Calculated properties

## rubidium tetracyanoplatinate (Imma, orthorhombic), (001) surface plane, top layer 2 N, then half a plane of Rb and 2 C, from the bulk band edges
r2SCAN results
electron affinity: 3.73 eV